First-principles data

We ran r2SCAN on ytterbium (Yb) (Fm-3m, #225) and found that its formation energy is 0.00 eV/atom.
When Y2Pb2Sn (P4/mmm) is calculated with r2SCAN, the formation energy is -0.47 eV/atom.
When RbSnAs (P63mc) is calculated with r2SCAN, the formation energy is -0.48 eV/atom.
When As1 C2 Th3 (P6₃/mmc, #194) is calculated with r2SCAN, the formation energy is -0.78 eV/atom.
We ran r2SCAN on Be2 F3 O3 V1 (P2₁, #4) and found that its formation energy is -3.03 eV/atom.
When Ga1 H3 I3 P1 (R3, #146) is calculated with r2SCAN+D4, the formation energy is -0.34 eV/atom.
When CuInSiO4 (I-4) is calculated with r2SCAN, the formation energy is -1.88 eV/atom.
When C2 Ge1 Lu4 Sb1 (P-6m2, #187) is calculated with r2SCAN+rVV10, the formation energy is -0.78 eV/atom.
We ran r2SCAN+rVV10 on Al1 Br1 Te1 (P6₃mc, #186) and found that its formation energy is -0.86 eV/atom.
When Ge1 Tc1 (P2₁3, #198) is calculated with r2SCAN, the formation energy is -0.16 eV/atom.
When Ba2 Pb1 Sb2 (Immm, #71) is calculated with r2SCAN+rVV10, the formation energy is -0.98 eV/atom.
We ran r2SCAN+rVV10 on Mn3GeS4 (Pm-3m) and found that its formation energy is -0.85 eV/atom.
We ran r2SCAN on As1 Nb1 O5 (P4/n, #85) and found that its formation energy is -2.11 eV/atom.
We ran r2SCAN on Sb2Te3 (P-3m1) and found that its formation energy is -0.13 eV/atom. When Sb2Te3 (rhombohedral, R-3m) is measured, the formation enthalpy is -56.5 kJ/mol (298 K).
We ran r2SCAN on La1 Nb1 O6 Ra2 (C2/m, #12) and found that its formation energy is -3.24 eV/atom.
When Ca1 Ge1 Ru1 (P4/nmm, #129) is calculated with r2SCAN+rVV10, the formation energy is -0.59 eV/atom.
When Na1 Te1 (Cmcm, #63) is calculated with r2SCAN+rVV10, the formation energy is -0.78 eV/atom. When Na1 Te1 (phase not stated) is measured, the formation enthalpy is -173.3 kJ/mol, or -0.8981 eV/atom.
When indium(II) sulfide (InS) (I4/mmm, #139) is calculated with r2SCAN, the formation energy is -0.66 eV/atom. As measured, InS (Pnnm) has a formation enthalpy of -138.1 kJ/mol (298.15 K).
We ran r2SCAN+rVV10 on SrUO4 (R-3m) and found that its formation energy is -3.50 eV/atom. Experiment gives it a formation enthalpy of -1989.6 kJ/mol, or -3.4368 eV/atom (α, 298.15 K, solution calorimetry).
When Hg2 Rh1 (Fm-3m, #225) is calculated with r2SCAN, the formation energy is 0.18 eV/atom. As measured, Hg2 Rh1 (P4/mmm) has a formation enthalpy of -13.6 kcal/mol (vapour pressure).
We ran r2SCAN on ordered LiIn₀.₅Al₀.₅ (F-43m, #216) and found that its formation energy is -0.27 eV/atom.
When H2 K1 Pd1 (Cmcm, #63) is calculated with r2SCAN+rVV10, the formation energy is -0.21 eV/atom.
We ran r2SCAN on Ag2IrNbS4 (R3m) and found that its formation energy is -0.65 eV/atom.
We ran r2SCAN on Ac1 Bi1 Sb2 Th2 (P-3m1, #164) and found that its formation energy is -1.12 eV/atom.